Calculated properties

r2SCAN ΔSCF on r2SCAN+rVV10 geometries gives a Mo atom (bonded to 5 Cl) of intact adsorbed MoCl5 on bare (100)-oriented silicon surface with asymmetric dimers in a primitive (2×2) pattern (adsorbate coverage of 0.85 per nm²) (remark: not checked against measurements; may be in another magnetic state; at best metastable, as a reacted form is lower; about the mean of a spin-split line; less sure for a transition metal in a compound) an initial-state part of the Mo 3d5/2 shift (relative to Mo bonded to 6 C in gaseous hexacarbonylmolybdenum) of 2.18 eV.